DFT results

trigonal ordered Cs0.5Na0.5AgTe (P-3m1) was studied in r2SCAN+D3(BJ), where its directionally averaged hole effective mass (harmonic mean) equals 0.222 m0.
Within SCAN, RuBiSe (P21/c) is found to have a directionally averaged hole effective mass (harmonic mean) of 0.564 m0.